DFT results

We ran DFT-PBEsol on Te substituting for S (site 2 of 3) in V5S8 in C2/m (1 in 16) and found that its substitution energy is 1.27 eV.
When WRhAl2 in Cmmm is calculated with WC, the density of states within about 0.4 eV of the Fermi level is 0.547 states/eV per atom.
When W2Pd3Pt3 in C222 is calculated with DFT-r2SCAN, the energy of formation is -0.15 eV/atom.
When a neutral Al vacancy (site 4 of 5) in GaAl5P2As4 in P3m1 (48-atom cell) is calculated with PBEsol+D3 (remark: doubtful: the moment doesn't fit the electron count, so bands are partly filled on this k-mesh), the net spin moment of the cell is 1.11 μB and the largest spin moment on one atom is 0.176 μB.
We ran DD-RSH-CAM on a neutral vacant K site (VK) in K2CdN12 in C2/m (45-atom supercell) (remark: doubtful) and found that its net spin moment of the cell is 1 μB.
When the (11-20) surface of V2Ru in P-3m1 (10.3 Å film) is calculated with HSE12s, the density of states within about 0.2 eV of the Fermi level is 0.773 states/eV per atom.
We ran DFT-HSE06 on a (010)-oriented surface of Al2Si2O7 in P2_1/c (film thickness 9.3 Å) and found that its ionization energy is 8.98 eV.
When a neutral vacant Al site (VAl) in CuInAl4O8 in F-43m (28-atom cell, chemical potentials of the pure elements) is calculated with SevenNet-l3i5 (machine-learned potential), the defect formation energy is 6.94 eV.
When a (100) film of W2RuNi (about 8 Å thick ({110} on the underlying tetragonal axes)) is calculated with HISS, the density of states within about 0.2 eV of the Fermi level is 0.536 states/eV per atom.
When a (100)-oriented surface of CuZrP2 in P4/nmm (film thickness 5.3 Å) is calculated with DFT-HSE06, the density of states within about 0.2 eV of the Fermi level is 0.351 states/eV per atom.
When a Ga atom occupying a Se lattice site (GaSe) in Ni3Se4O10Cl2 in C2/m (sublattice concentration 1/8) is calculated with DFT-r2SCAN (remark: not the ground state), the net spin moment of the cell is 11 μB and the largest spin moment on one atom is 1.661 μB.
When the (010) surface of Ir2Rh3 in P21/m (7.6 Å film) is calculated with DFT-r2SCAN, the mean distance to the nearest neighbour is 2.614 Å, the distance between the film's outermost nuclei is 5.650 Å and the shortest distance between two atoms is 2.588 Å.
We ran r2SCAN+rVV10 on the (100) surface of LaFeSi3 in I4mm (4.1 Å film) and found that its surface energy is 1.30 J/m2.
We ran DFT-PBEsol on the (110) surface of BaMg in P4/mmm (12.2 Å film) and found that its density of states within about 0.2 eV of the Fermi level is 1.050 states/eV per atom.
We ran DFT-r2SCAN on a (001)-oriented surface of CoNiSi2 in P2_1 (film thickness 4.4 Å) and found that its mean distance to the nearest neighbour is 2.264 Å, its distance between the film's outermost nuclei is 2.800 Å and its shortest distance between two atoms is 2.244 Å.
We ran r2SCAN+D3(BJ)-ATM on a neutral vacant Ag site (VAg) (site 2 of 2) in Pd12Ag3Cu in P4/mmm (32-atom supercell) and found that its density of states within about 0.4 eV of the Fermi level is 0.928 states/eV per atom.
We ran HSE03 on a (010)-oriented surface of Sc3Mn2PdGe3 in Amm2 (film thickness 11.3 Å) (remark: not the ground state) and found that its density of states within about 0.2 eV of the Fermi level is 0.422 states/eV per atom, its spin polarisation near the Fermi level is 19.76 % and its largest spin moment on one atom is 4.133 μB.
We ran DFT-PBEsol on Au4Ag3Bi in Pmma (remark: doubtful) and found that its density of states within about 0.4 eV of the Fermi level is 0.279 states/eV per atom.
We ran DFT-HSE06 on Zr3GeO8 in I-42m and found that its calculated widest gap near the Fermi level is 5.766 eV and its calculated gap between filled and empty levels is 5.766 eV.
We ran HISS on a (100)-oriented surface of WRh3 in Pmmn (film thickness 4.3 Å) and found that its work function is 5.02 eV.
When a neutral Al antisite on the P site (AlP) (site 2 of 2) in GaAl5N4P2 in Cm (24-atom supercell) is calculated with DFT (LDA), the largest spin moment on one atom is 0.000 μB.
When CoCu8 in I4/mmm is calculated with vdW-DF-C09 (remark: doubtful: it includes the strain energy of another functional's geometry), the energy of formation is 0.08 eV/atom.
We ran PET-MAD-S 1.6 (machine-learned potential) on K4CdBi2 in R-3m and found that its lowest optical phonon at the zone centre (negative if imaginary) is 17.17 cm⁻¹.
We ran OFR2 on a Sb atom occupying a Bi lattice site (SbBi) in Sc2PBi in P6_3/mmc (sublattice concentration 1/8) (remark: doubtful: it includes the strain energy of another functional's geometry) and found that its substitution energy is -0.53 eV.
When Ca2Ir3Rh in R-3m is calculated with DFT-r2SCAN, the density of states within about 0.4 eV of the Fermi level is 0.871 states/eV per atom.
When PdPt6 in C2/m is calculated with SevenNet-0 (machine-learned potential), the energy of formation is -0.01 eV/atom.
We ran DFT (LDA) on a slab model of the (001) surface of Mg2Pd2Ga3 (~12 Å thick, indexed on the ordered crystal's axes, outermost Ga replaced by In) and found that its density of states within about 0.2 eV of the Fermi level is 0.463 states/eV per atom.
We ran DFT-HSE06 on a Mg atom occupying a Ca lattice site (MgCa) in CaIn2Bi2 in P6_3/mmc (sublattice concentration 1/6) (remark: doubtful: it includes the strain energy of another functional's geometry) and found that its substitution energy is 1.89 eV.
When a (110)-oriented surface of CoNiCuAl in F-43m (film thickness 7.9 Å) is calculated with SCAN+rVV10, the net moment is 0.37 μB/atom.
We ran r2SCAN+SOC on a neutral vacant Rh site (VRh) (12-fold site) in Rh3Ge2 in P-3m1 (30-atom supercell) (remark: doubtful) and found that its density of states within about 0.4 eV of the Fermi level is 0.307 states/eV per atom.
We ran DFT-r2SCAN on a slab model of the (110) surface of Nb4Mo (thickness ≈ 10 Å, indexed as {310} in the underlying cubic cell, W substituted for the outermost Nb) and found that its work function is 4.08 eV.
We ran MS-B86bl on TaNb2Si2 in P4/mbm (remark: doubtful: it includes the strain energy of another functional's geometry) and found that its energy of formation is -0.62 eV/atom.